DFT results

[HSE06] orthorhombic Mg3B2N4 in Ibam: calculated E_gap = 3.81 eV
[PBE] hexagonal Li5Hf2B2 in P-6m2: atomic volume = 17.5 Å³/atom
[r²SCAN+rVV10] rhombohedral MgPdF6 in R-3: shear modulus G = 35 GPa, modulus of elasticity in tension = 84 GPa
[r2SCAN] Lu3YAc4O12 in P-1: E_form = -3.76 eV per atom
[r2SCAN] chalcopyrite CuAlS2 in I-42d: hole effective mass in the heaviest direction = 1.93 m_e, density of states effective mass of holes m_dh = 1.52 m_e, splitting between the top two valence bands at the VBM = 0.17 eV, closest approach in energy of the top valence band to the next lower band around the VBM = 0.09 eV [observed: hole mass = 1.1 m_e (single crystal, heavy holes, topmost valence band V1, from exciton translation mass 1.0-1.3, exciton reflectivity analysis)]
[HSE06] BaInGeH in P3m1: E_form = -0.51 eV per atom
[PBEsol+U+V (U and V by linear response)] monoclinic MnFe2TcO6 in Pc, element: Tc: maximum local magnetic moment (PBEsol+U+V) = 4.05 μB
[r²SCAN+U] perovskite GdVO3: E_form = -3.24 eV per atom
[an optimally tuned hybrid (PBE-based)] CaMg3Zn2P4 in P-3m1: tuned SR EXX fraction = 23.8 %, ⟨r²⟩ − ⟨r⟩² of the Wannier function used for tuning = 3.12 Å²
[r2SCAN] rhombohedral Pr2AlRhO6 in R-3 (remark: 4f moments left out): magnetic moment per atom = 0.00 μB/atom
[r2SCAN] K2Na4Ir2O7 in C2/m: E_form = -1.33 eV per atom
[r²SCANh] SrCa2Bi2 in P-3m1: calculated direct gap E_g^dir = 1.82 eV, calculated band-gap energy (incl. SOC) = 1.48 eV, calculated density = 5.10 g cm⁻³, E_compound − E_competing phases = -24 meV per atom
[r2SCAN] tetragonal Eu3BeON2 in P4/mmm: E_form = -1.66 eV per atom
[r²SCANh] rhombohedral CuCrF6 in R-3: calculated direct gap E_g^dir = 1.54 eV, calculated density = 4.34 g cm⁻³
[r2SCAN] hexagonal Ti3V3Ge2B in P-62m: atomic volume = 13.9 Å³/atom
[r²SCAN+U+rVV10] CoBr2 in I-42d: magnetic moment per atom = 0.00 μB/atom